Calculated properties

HPbOBr (Pnma), (100)-oriented surface, film thickness 3.6 Å
functional: DFT-r2SCAN
VBM depth below vacuum: 6.21 eV

SnGe₃S₄Se₄, 2D sheet
functional: DFT-PBE
remark: doubtful
VBM depth below vacuum: 5.77 eV

Li₂AgSb (Cmcm), (100)-oriented surface, film thickness 12.1 Å
functional: DFT-PBE
VBM depth below vacuum: 3.35 eV

In₃GaAlAs₅ (R3m), (112̄0)-oriented surface, film thickness 4.2 Å
functional: DFT-PBEsol
VBM depth below vacuum: 5.26 eV